NaAgGa2S4 in I-42m by PBE0 -> theoretical band gap 3.1 eV
BiY3O7 in Cmcm by G0W0+BSE -> refractive index at 589 nm with excitons 2.079
GaSbO4 in F-43m by PBEsol -> static dielectric constant 7
ordered Hg0.2Zn0.8Te in P3m1 by r2SCAN -> lowest optical phonon at the zone centre (negative if imaginary) 14.58 cm⁻¹
MnAgO2 in C2/m by PBEsol+SOC (remark: not the ground state) -> density of states within about 0.2 eV of the Fermi level 0.115 states/eV per atom, largest spin moment on one atom 3.594 μB, largest orbital moment on one atom, in size 0.005 μB
Zr3TiS8 in P1 by PET-OMAD-S (machine-learned potential) -> highest zone-centre vibration of the computed cell 390.3 cm⁻¹, energy of mixing from TiS2 and ZrS2 in the P21/c structure 11.98 meV/atom
PtSnS2Se2 in C2/m, +1.6% [001] uniaxial strain by r²SCAN+D3(BJ) -> theoretical smallest direct gap 1.145 eV
Hg5S4Se in I4/mmm by PBEsol -> lowest optical phonon at the zone centre (negative if imaginary) 29.62 cm⁻¹